| Crystal | Space group | Case | Theory | Remark | Result |
|---|---|---|---|---|---|
| MgGa2GeN4 | I-42m | - | GGA-PBEsol | - | calculated smallest direct gap 2.122 eV |
| tetragonal Ta8SiGe3 | P422 | - | HSE | - | volume per atom 17 A^3/atom |
| monoclinic W10AgAu | C2/m | on the lattice of Ta10AgAu | HSE | - | calculated VBM–CBM gap 0.0 eV |
| rhombohedral BaCu2Al | R-3m | +1.5% uniaxial strain along [0001] | HSE | without LO-TO splitting | maximum zone-center phonon frequency (no LO-TO splitting) 295 cm^-1 |
| InGaSTe | Pm | -2% biaxial strain in the (001) plane | LDA | - | calculated smallest direct gap 0.951 eV |
| tetragonal LiY2AuO2Te2 | P-4m2 | +2.4% uniaxial strain along [100], other dimensions held | HSE | - | frequency of the lowest Γ-point optical mode (negative values denote imaginary frequencies) 29.19 cm^-1 |
| orthorhombic YSc2AlN4 | Pmmm | - | PBE0 | - | volume per atom 11 A^3/atom |
| cubic Cu6SiO8 | F-43m | - | r²SCAN | - | magnetic moment per atom 0.4 μB per atom |
| orthorhombic W2Nb | Cmcm | - | GGA-PBEsol | - | volume per atom 16 A^3/atom |
| orthorhombic LuO3 | Cmcm | - | r²SCAN | - | DOS within ~0.2 eV of EF 1.060 states/eV per atom |
| orthorhombic NaLiMg2B2N4 | C222 | - | RPA@r2SCAN | - | mixing enthalpy with respect to I-4m2 LiMgBN2 and I-4m2 NaMgBN2 -1.787 meV per atom |
| Pb3Ge2S3Se2 | R3m | on the lattice of Pb3Sn2S3Se2 | OFR2 | doubtful: the cells may differ in a second way, such as a distortion that only some of them made, so their differences needn't come from the stated change | calculated VBM–CBM gap 0.7 eV |
| tetragonal YInN2 | I4_1/amd | - | GGA-PBEsol | - | compression modulus 169 GPa |
| trigonal Sm2O2S | P-3m1 | - | MACE-MPA-0 (machine-learned potential) | without LO-TO splitting | maximum zone-center phonon frequency (no LO-TO splitting) 419 cm^-1 |
| SnTe2 | P-3m1 | - | rVV10+SOC | - | DOS within ~0.2 eV of EF 0.620 states/eV per atom |
| rhombohedral MgYScHfO6 | R3 | - | r²SCAN | - | frequency of the lowest Γ-point optical mode (negative values denote imaginary frequencies) 147.8 cm^-1; mean high-frequency relative permittivity 3.974; orientationally averaged refractive index in the long-wavelength limit 1.994; linear birefringence (e-ray index minus o-ray index) -0.041 |
| Sr2STe | R-3m | on the lattice of Ba2STe | r²SCAN | - | average nearest-neighbor distance 3.323 Å; avg. NN distance at the Sr site (6 neighbors) 3.371 Å |
| Hf2ZrRh | P4/mmm | - | HSE | - | compression modulus 130 GPa |
| orthorhombic BaSr3Co2Pd2N2 | Fmmm | +1% biaxial strain in the (010) plane, other dimensions held | PET-MAD-S 1.6 (machine-learned potential) | - | total energy per atom referenced to zero strain 2.917 meV per atom; average in-plane stress (tensile positive) 2.206 GPa |
| chalcopyrite GaAlP2 | - | - | LDA | - | volume per atom 20 A^3/atom |
| Mg2Ge2P3Sb | C2 | - | GGA-PBEsol | - | transverse sound velocity vt of the polycrystalline aggregate 2.692 km/s; ΘD (elastic) 311.4 K |
| Zr2InN MAX phase | - | - | GGA-PBEsol | - | volume per atom 17 A^3/atom |
| Sc7AlN8 | P4/mmm | - | PET-OMAD-S (machine-learned potential) | - | G_VRH 163.9 GPa; modulus of elasticity (Hill average) 383.6 GPa; elastic constant C11 414.7 GPa; elastic constant C12 68.36 GPa; elastic constant C13 93.86 GPa; elastic constant C33 402.4 GPa |
| hexagonal BaPbSe2 | P6_3/mmc | - | MACE-MPA-0 (machine-learned potential) | - | volume per atom 34 A^3/atom |